{"formula": "Ta2Pb2CS2", "sg": "R-3m", "xc": "r2SCAN", "spin polarization P of the electric current (P < 0 for minority spin) [%]": 0.00, "min. plasma freq. over all directions [eV]": 1.69, "maximum directional plasma frequency ωp,max [eV]": 5.77, "ρ0λ [10⁻¹⁶ Ω m²]": 19.4, "resistivity–mean free path product along the most favorable axis [10⁻¹⁶ Ω m²]": 13.9, "resistivity times electron mean free path along the axis where the product is largest [10⁻¹⁶ Ω m²]": 100.4}
{"formula": "O₃SnTi", "sg": "I4, #79", "xc": "r2SCAN", "modulus of rigidity (G) [GPa]": 38, "Young's modulus [GPa]": 95}
{"formula": "Co₄MnZn₂Zr", "sg": "R3̄m, #166", "xc": "r2SCAN", "modulus of rigidity (G) [GPa]": 66, "Young's modulus [GPa]": 171}
{"formula": "CHf₃N", "sg": "R3̄, #148", "case": "(112̄6) surface plane", "xc": "r2SCAN", "surface energy per unit area [J m⁻²]": 2.3}
{"formula": "Co3PtH2", "sg": "R-3m", "xc": "r2SCAN", "heat of formation [eV atom⁻¹]": 0.1}
{"formula": "Pb₂SnC₆N₃H₂₄I₇Br₂", "sg": "P1, #1", "xc": "optB86b-vdW", "heat of formation [eV atom⁻¹]": -0.3}
{"formula": "Fe3Ni", "sg": "Fm-3m", "case": "(110) surface", "xc": "r2SCAN", "surface energy per unit area [J m⁻²]": 2.3}
{"formula": "Nb₆Se₈Sn", "sg": "P3̄, #147", "xc": "r2SCAN", "calculated bandgap [eV]": 0.0}
{"formula": "O₈Sc₄Ti", "sg": "Amm2, #38", "xc": "LDA", "mass density [g/cc]": 3.70, "formation energy ΔEcp relative to the most competing phases [meV atom⁻¹]": 29}
{"formula": "CsRb2Hf3Ge3TaO16", "sg": "Cmc21", "xc": "r2SCANh", "high-frequency dielectric constant": 2.48, "lowest optical phonon frequency at Γ [cm⁻¹]": 16, "maximum phonon frequency ω_max at Γ (with NAC) [cm⁻¹]": 897}
{"formula": "LiSTl", "sg": "P4/nmm, #129", "xc": "r2SCAN", "incompressibility [GPa]": 22}
{"formula": "AgP₆Pd₂Sb₂Si₃", "sg": "I4̄2m, #121", "case": "(211) surface plane", "xc": "PBEsol", "surface energy per unit area [J m⁻²]": 0.9}